Computed values

fcc Fe in Fm$\bar{3}$m / r2SCAN meta-GGA (remark: not the ground state) / magnetic moment 2.8 μB per atom; vs experimental value: Fe (fcc, Fm-3m): saturation moment per atom 2.5 μB (film, metastable fcc, epitaxial, high-spin, lattice constant 3.65 A)
NbW in Cmmm, at the lattice parameters of TaNb / DFT (PBEsol) / transverse speed of sound in a polycrystal 2.145 km/s / elastic Debye temperature 276.2 K
Zn$_{3}$Cd$_{3}$MgSe$_{7}$ in R3m / PET-OMat-S (machine-learned potential) / lowest optical phonon at the zone centre (negative if imaginary) 21.71 cm⁻¹
ordered AlSe$_{0.5}$S$_{0.5}$, 2D form, +6% equibiaxial in-plane strain / HSE06 hybrid DFT / electron affinity 3.8 eV